Calculated properties

Crystal & Symmetry & System & Method & Result \\
\hline
Mg2Ni10As3P & C2 & +3% biaxial strain in the (010) plane & optB88-vdW & DOS within ~0.4 eV of E$_{F}$ 0.646 states/eV per atom \\
Cu$_{11}$Ir & C2/m & - & r²SCAN+rVV10 & DOS within ~0.4 eV of E$_{F}$ 0.367 states/eV per atom \\
CoIr$_{2}$PdSi$_{2}$ & P3m1 & -3% biaxial strain in the (0001) plane, other dimensions held & r2SCAN meta-GGA & DOS within ~0.4 eV of E$_{F}$ 0.469 states/eV per atom; electron spin polarization in an energy window around E$_{F}$ -23.66 %; maximum site-projected spin moment 1.525 μ_B; energy relative to the unstrained structure 48.27 meV per atom; avg. in-plane stress (+ = tension) -21.23 GPa \\
Ag$_{6}$Al$_{5}$Ti & Cmmm & +1.5% biaxial strain in the (001) plane, other dimensions held & SOGGA & DOS within ~0.4 eV of E$_{F}$ 0.467 states/eV per atom \\
4H(a)-tantalum diselenide & - & +3% biaxial strain in the (0001) plane & rev-vdW-DF2 & DOS within ~0.4 eV of E$_{F}$ 0.710 states/eV per atom; energy relative to the unstrained structure 22.75 meV per atom; avg. in-plane stress (+ = tension) 5.414 GPa \\
LaFeNb2O7Br & P4/mmm & - & v2-sregTM & DOS within ~0.4 eV of E$_{F}$ 0.136 states/eV per atom; electron spin polarization in an energy window around E$_{F}$ -55.61 %; maximum site-projected spin moment 3.566 μ_B \\
AuCaIn$_{4}$IrSr & P1 & +1% biaxial strain in the (001) plane & HSE06 hybrid DFT & DOS within ~0.4 eV of E$_{F}$ 0.387 states/eV per atom \\
AgGe$_{2}$Te$_{3}$ & C2/c & -2% biaxial strain in the (010) plane & DFT-LDA & DOS within ~0.4 eV of E$_{F}$ 0.431 states/eV per atom \\